P at the [11̄00](112̄4) STGB in hcp Ru (tilt axis [11̄00], boundary plane (112̄4)), solute coverage of one atom per 0.65 nm²
functional: RPBE
remark: the same calculation in r2SCAN missed its lab check
segregation energy from a substitutional site in bulk Ru (negative if bound) (most stable site): -2.13 eV